Within r2SCAN+U, Ni$_{2}$GeO$_{4}$ (Imma) is found to have an elongation of the equilibrium crystal shape of 1.07, a dominant facet family's share of the equilibrium crystal shape (ECS) area of 41 %, an average surface energy γ$_{avg}$ of the Wulff particle of 1.67 J/m², an energy of formation for a particle 5 nanometres in size of -1.434 eV/atom and a sphericity (Wulff construction) of 0.94.

Sc2Hf5Ti2N10 (C2/m) was studied in DFT-r2SCAN, where its density ρ equals 9.17 g/cm3, its formation energy ΔE$_{cp}$ relative to the most competing phases equals 20 meV atom⁻¹, its cohesive energy equals 7.11 eV/atom and its DOS(E$_{F}$) equals 0.27 per eV per atom.